DFT results

r2SCAN+rVV10 on rescaled PBEsol geometries gives the open step edge parallel to [11-2] between (111) terraces of NiSi2 (nickel disilicide) (CaF2-type, no reconstruction, step one layer high) (remark: this method missed its lab check) an isolated-ledge energy per unit length extrapolated from vicinal surfaces with 3.8–13.3 Å wide terraces of 169.3 meV/Å.